{"formula": "vacuum-separated ZrO2 (112) slab containing 8 cation planes and constructed from the tetragonal structure (space group P42/nmc)", "case": "Miller indices refer to a 3.6 × 3.6 × 5.2 Å cell, 2 O per 37 Å² cell on each surface replaced by 2 F each", "xc": "one-shot HSE06 on r2SCAN+rVV10 orbitals and geometries", "remark": "not checked against measurements; the k-mesh can miss a band edge", "average bulk-based EA of the two surfaces [eV]": 4.38}
{"formula": "freestanding Hf0.5Zr0.5O2 membrane with (010) faces and 5 cation layers, derived from the centrosymmetric Pbcn polymorph", "case": "hkl relative to a 4.9 Å × 5.7 Å × 5.2 Å cell, alternating Hf and Zr cation planes, unpassivated", "xc": "one-shot HSE06 on r2SCAN+rVV10 orbitals and geometries", "remark": "not checked against measurements; the k-mesh can miss a band edge", "E_EA from the bulk CB edge on the high-vacuum-level side of the film [eV]": 2.31, "depth of the bulk conduction band minimum below vacuum on the lower-vacuum-level side [eV]": 2.08}
{"formula": "isolated slab with 6 metal-atom layers built from bulk P21/c HfO2 in the (010) orientation", "case": "with 4 adsorbed H2O per face in a 26 Å² surface unit cell", "xc": "HSE06 on r2SCAN+rVV10 geometries", "remark": "not checked against measurements; some molecules are loosely bound and turn easily; sensitive to the arrangement of H; the k-mesh can miss a band edge", "average bulk-based EA of the two surfaces [eV]": 0.71}